Simulation summary

## SrAsH (R3m, No. 160), biaxially strained by +0.75% in the (0001) plane
DFT-r2SCAN results
onset of the high-absorption region (α ≥ 10/μm): 2.219 eV
power reflection coefficient at 589 nm: 28.58 %
n(589 nm): 3.279
k (589 nm): 0.237
n(193 nm): 1.830
k (193 nm): 1.868